Simulation summary

Crystal; Symmetry; Case; Theory; Cell spin magnetic moment [μ_B]; Largest atomic spin magnetic moment [μ_B]
Eu2CoS2Te2O14; P-1; point defect Se_O (site 7 of 7), 1 out of 28; r2SCAN meta-GGA; 32.09; 6.262